{"compound": "the reaction CH3OH* + O* → CH3O* + OH* on Ru(0001) precovered with 11.8 O per nm²", "system": "1.02 nm² cell", "method": "harmonic transition-state theory on rev-vdW-DF2", "remark": "this method missed its lab check on clean surfaces' barriers", "log10 of the forward rate constant in s⁻¹ (200 °C, per site at unit coverages)": 8.2, "log10 of the forward rate constant in s⁻¹ (300 °C, per site at unit coverages)": 9.0, "log10 of the forward rate constant in s⁻¹ (400 °C, per site at unit coverages)": 9.5, "log10 of the backward rate constant in s⁻¹ (300 °C, per site at unit coverages)": 8.9}
{"compound": "MoO2Cl* → MoO2* + Cl* on Mo(111)", "method": "harmonic transition-state theory on RPBE//rev-vdW-DF2", "log10 of the forward rate constant in s⁻¹ (200 °C)": 11.1, "log10 of the forward rate constant in s⁻¹ (300 °C)": 11.4, "log10 of the forward rate constant in s⁻¹ (400 °C)": 11.7, "log10 of the backward rate constant in s⁻¹ (300 °C, per site at unit coverages)": 10.6}